First-principles data

| crystal | symmetry | theory | remark | formation energy [eV per atom] |
|---|---|---|---|---|
| PbAsSe | Pnna | r2SCAN-L | doubtful: it includes the strain energy of another functional's geometry | -0.1 |
| scandium iridium cobalt boride ScIrCoB2 | I-4m2 | RPA@r2SCAN | - | -0.6 |
| Au2CdSiSe4 | Pmn21 | MACE-MPA-0+D3(BJ) (machine-learned potential) | - | -0.2 |
| molybdenum ruthenium silicide MoRu3Si2 | P4/mmm | LDA | - | -0.5 |
| InAl2NP2 | P3m1 | PET-OMat-S (machine-learned potential) | - | -0.3 |
| NbMoCN | P3m1 | RPA@r2SCAN | - | -0.4 |
| intermetallic CaCu2Sn2 | C2/m | LDA | doubtful: it includes the strain energy of another functional's geometry | -0.4 |
| Hf2V2C3N | R-3m | r2SCAN+SOC | - | -1.0 |